DFT results

With DFT-LDA, we obtain for Mg4Pd6BiSb (C2/m, No. 12) a density of states N(E) averaged over approximately EF ± 0.4 eV of 0.333 states/eV per atom. Calculations on the (001) surface of Na2Cu2ZrS4 (C2/m) (19.5 Å film) with mBEEF yield a VBM depth below vacuum of 3.0 eV. With r2SCAN+rVV10, we obtain for Cu substituting for Rh in Sc4Rh2CoZn (R-3m) (1 in 8) a density of states N(E) averaged over approximately EF ± 0.4 eV of 0.507 states/eV per atom. Calculations on the (101) surface plane of NaAlPo2 (I4/mcm, No. 140) (8.0 Å thick film) with DFT (PBEsol) yield a CBM depth below vacuum of 3.6 eV. With hybrid DFT (HSE06), we obtain for the (001) surface plane of PbF3 (Fm-3m, No. 225) (13.5 Å thick film) a mean NN distance of 2.098 Å, a z_max − z_min of the slab's atomic positions of 12.88 Å and a shortest interatomic contact of 1.988 Å. Calculations on v(V)⁰ in TiVO4 (Pmc2_1, No. 26) (periodic cell with 24 atoms) with TM yield a calculated largest gap near EF of 1.679 eV and a calculated highest occupied to lowest unoccupied eigenvalue gap of 1.679 eV. With rVV10, we obtain for As(i)⁰ in In7P2As2Sb3 (I-4m2, No. 119) (periodic cell with 28 atoms) a calculated highest occupied to lowest unoccupied eigenvalue gap of 0.000 eV. Calculations on LaTiPO (P4/nmm, No. 129) with r2SCAN+SOC yield a density of states N(E) averaged over approximately EF ± 0.4 eV of 0.458 states/eV per atom. Calculations on Pb(Si) (site 1 of 2) in two-layer pseudowollastonite (calcium metasilicate) (1 out of 6) with DD-PBE0 yield a calculated largest gap near EF of 6.261 eV and a calculated highest occupied to lowest unoccupied eigenvalue gap of 6.261 eV. Calculations on ordered Cd0.8Hg0.2S (Imm2, No. 44) with Stillinger-Weber (force field) yield an atomic volume of 25 Å^3/atom. Calculations on Hf4InSn (P4/mcc, No. 124) with DFT (PBEsol) yield an atomic volume of 22 Å^3/atom. Calculations on Ir4Sb4Te3S (R3, No. 146) with MACE-MPA-0+D3(BJ) (machine-learned potential) yield a transverse acoustic velocity vT in polycrystalline form of 2.685 km/s and a θD from elastic constants of 321.9 K. With DFT (r2SCAN), we obtain for Sc(In)⁰ (site 1 of 2) in ScInGaN3 (C2, No. 5) (periodic cell with 36 atoms) an average outward movement of the atoms coordinating the defect site of -0.037 Å and a largest atomic shift in the host crystal of 0.062 Å. As measured, ZnSe (F-43m) has a surface energy of 0.6 J/m² ((110) face, fracture energy, fracture experiments). Calculations on the (11-20) surface plane of zinc(II) selenide (ZnSe) (R3m, No. 160) (9.9 Å thick film) with DFT-LDA (remark: doubtful: it includes the strain energy of another functional's geometry) yield a surface energy γ of 0.5 J m⁻². Calculations on CsKAg2F6 (I422, No. 97) with LAK yield a density of states N(E) averaged over approximately EF ± 0.4 eV of 0.269 states/eV per atom. Calculations on a neutral Cd vacancy (site 1 of 2) in MgCd2Zn3Te6 (Cm) (36-atom cell) with r2SCAN0 yield a calculated largest gap near EF of 1.829 eV and a maximum local spin moment of 0.277 μB. Calculations on La(Na)⁰ (site 1 of 2) in Na2LaSbTe4 (P2/m, No. 10) (32-atom supercell, referenced to the pure elements) with MACE-MPA-0 (machine-learned potential) yield an E_form of -1.5 eV. Calculations on Nb(Ti) (next to 7 Al and 7 Ti) in Ti3Al2 (R-3m, No. 166) (1 out of 21) with DFT (PBEsol) yield a substitution energy E_sub of 0.2 eV. With hybrid DFT (HSE06), we obtain for the (001) surface plane of pyrite-type SnN2 (7.6 Å thick film) a calculated band gap of 1.0 eV. With DFT (r2SCAN), we obtain for Br(Te) (next to 3 Ca, 1 La and 2 Y) in Ca4LaY3Te8 (R-3m, No. 166) (1 out of 16) a substitution energy E_sub of 0.7 eV. Calculations on Pb(Ag) (next to 3 Te) in Rb2Ag2SeTe (P-6m2, No. 187) (1 out of 8) with DFT (PBEsol) yield a substitution energy E_sub of 1.2 eV. With r2SCAN+SOC, we obtain for Sn(Ge)⁰ in Sn3GeSi2 (Cm, No. 8) (36-atom supercell, referenced to the pure elements) (remark: doubtful: it includes the strain energy of another functional's geometry) an E_form of 0.1 eV. With PBEsol+DMFT, we obtain for Nb3Mo3CoCu (R3, No. 146) a largest long-lived d-shell local moment in the paramagnetic state of 0.473 μB and a largest instantaneous d-shell moment m_inst of 1.782 μB. With DFT-LDA, we obtain for Na2ZnSnS4 (I-42m) an orientationally averaged effective hole mass (harmonic average) of 1.490 mₑ, an arithmetic mean of the Voigt and Reuss shear moduli of 7.29 GPa, a modulus of elasticity (Hill average) of 20.73 GPa, a second-order elastic constant C11 of 49.69 GPa, a second-order elastic constant C12 of 45.93 GPa and a second-order elastic constant C13 of 33.54 GPa.